DFT results

HfTa2NbN4 (space group P-6m2), P-6m2 order with 40% unlike pairs | MACE-MPA-0 (machine-learned potential) | energy relative to the P3m1 order with 20% unlike pairs -5.779 meV/atom